formula	space group	case	method	remark	result
ytterbium hexaboride	Pm-3m	p-type carriers	r2SCAN+SOC	The undoped crystal's own electrons and holes change the coefficient by 10 μV/K or more up to 10²¹ per cm³ at 300 K, up to 10²¹ at 600 K and up to 10²¹ at 900 K, and the second set's often at heavier doping and lower temperature too. Those values, of which some even have their sign reversed, hang on the gap, and on giving electrons and holes the same relaxation time. r2SCAN usually makes a gap too narrow; The holes are so heavy that they may hop rather than move in bands, which the calculation assumes	S at carrier concentration 1e+18 cm⁻³ and T = 900 K -91 μV/K; S at carrier concentration 1e+19 cm⁻³ and T = 900 K -91 μV/K; S at carrier concentration 1e+20 cm⁻³ and T = 900 K -92 μV/K; S at carrier concentration 1e+21 cm⁻³ and T = 900 K -98 μV/K
InGa2F9	P321	holes	r2SCAN+SOC	The holes are so heavy that they may hop rather than move in bands, which the calculation assumes	S at carrier concentration 1e+18 cm⁻³ and T = 900 K 892 μV/K; S at carrier concentration 1e+19 cm⁻³ and T = 900 K 694 μV/K; S at carrier concentration 1e+20 cm⁻³ and T = 900 K 496 μV/K; S at carrier concentration 1e+21 cm⁻³ and T = 900 K 299 μV/K
AgAu3S2	R-3m	holes	r2SCAN+SOC	-	S at carrier concentration 1e+18 cm⁻³ and T = 900 K 783 μV/K; S at carrier concentration 1e+19 cm⁻³ and T = 900 K 585 μV/K; S at carrier concentration 1e+20 cm⁻³ and T = 900 K 392 μV/K; S at carrier concentration 1e+21 cm⁻³ and T = 900 K 219 μV/K
ordered Bi2Se0.5S2.5	C2/m	conduction electrons	HSE06+SOC	-	S at carrier concentration 1e+18 cm⁻³ and T = 900 K -232 μV/K; S at carrier concentration 1e+19 cm⁻³ and T = 900 K -255 μV/K; S at carrier concentration 1e+20 cm⁻³ and T = 900 K -165 μV/K
half-Heusler YNiBi	-	p-type carriers	r2SCAN+SOC	The undoped crystal's own electrons and holes change the coefficient by 10 μV/K or more up to 10¹⁸ per cm³ at 300 K, up to 10¹⁹ at 600 K and up to 10²⁰ at 900 K, and the second set's often at heavier doping and lower temperature too. Those values, of which some even have their sign reversed, hang on the gap, and on giving electrons and holes the same relaxation time. HSE06 gives these bands a gap of 0.17 eV	S at carrier concentration 1e+18 cm⁻³ and T = 900 K -9 μV/K; S at carrier concentration 1e+19 cm⁻³ and T = 900 K 16 μV/K; S at carrier concentration 1e+20 cm⁻³ and T = 900 K 141 μV/K; S at carrier concentration 1e+21 cm⁻³ and T = 900 K 79 μV/K
YCu3S3	P-31m	p-type carriers	r2SCAN+SOC	-	S at carrier concentration 1e+18 cm⁻³ and T = 900 K 708 μV/K; S at carrier concentration 1e+19 cm⁻³ and T = 900 K 511 μV/K; S at carrier concentration 1e+20 cm⁻³ and T = 900 K 318 μV/K; S at carrier concentration 1e+21 cm⁻³ and T = 900 K 150 μV/K
ordered MoSe0.5S1.5	P3m1	conduction electrons	r2SCAN+SOC	The undoped crystal's own electrons and holes change the coefficient by 10 μV/K or more up to 10¹⁹ per cm³ at 900 K, and the second set's often at heavier doping and lower temperature too. Those values hang on the gap, and on giving electrons and holes the same relaxation time. r2SCAN usually makes a gap too narrow. HSE06 gives these bands a gap of 1.16 eV	S at carrier concentration 1e+18 cm⁻³ and T = 900 K -324 μV/K; S at carrier concentration 1e+19 cm⁻³ and T = 900 K -486 μV/K; S at carrier concentration 1e+20 cm⁻³ and T = 900 K -305 μV/K; S at carrier concentration 1e+21 cm⁻³ and T = 900 K -141 μV/K
MgSc2HfO6	R3	p-type carriers	HSE06+SOC	The holes are so heavy that they may hop rather than move in bands, which the calculation assumes	S at carrier concentration 1e+18 cm⁻³ and T = 900 K 901 μV/K; S at carrier concentration 1e+19 cm⁻³ and T = 900 K 703 μV/K; S at carrier concentration 1e+20 cm⁻³ and T = 900 K 504 μV/K; S at carrier concentration 1e+21 cm⁻³ and T = 900 K 306 μV/K
2H-MoS2	P63/mmc	holes	r2SCAN+SOC	The undoped crystal's own electrons and holes change the coefficient by 10 μV/K or more up to 10¹⁸ per cm³ at 900 K, and the second set's often at heavier doping and lower temperature too. Those values hang on the gap, and on giving electrons and holes the same relaxation time. r2SCAN usually makes a gap too narrow. HSE06 gives these bands a gap of 1.42 eV	S at carrier concentration 1e+18 cm⁻³ and T = 900 K 478 μV/K; S at carrier concentration 1e+19 cm⁻³ and T = 900 K 404 μV/K; S at carrier concentration 1e+20 cm⁻³ and T = 900 K 216 μV/K; S at carrier concentration 1e+21 cm⁻³ and T = 900 K 75 μV/K
ordered CaTe0.8S0.2	Immm	p-type carriers	HSE06+SOC	-	S at carrier concentration 1e+18 cm⁻³ and T = 900 K 560 μV/K; S at carrier concentration 1e+19 cm⁻³ and T = 900 K 365 μV/K; S at carrier concentration 1e+20 cm⁻³ and T = 900 K 189 μV/K; S at carrier concentration 1e+21 cm⁻³ and T = 900 K 66 μV/K
ordered Sr0.5Ca0.5SnO3	Pmn21	conduction electrons	r2SCAN+SOC	-	S at carrier concentration 1e+18 cm⁻³ and T = 900 K -517 μV/K; S at carrier concentration 1e+19 cm⁻³ and T = 900 K -321 μV/K; S at carrier concentration 1e+20 cm⁻³ and T = 900 K -142 μV/K
Al5O6(BO3)	Cmc21	conduction electrons	HSE06+SOC	-	S at carrier concentration 1e+18 cm⁻³ and T = 900 K -545 μV/K; S at carrier concentration 1e+19 cm⁻³ and T = 900 K -348 μV/K; S at carrier concentration 1e+20 cm⁻³ and T = 900 K -164 μV/K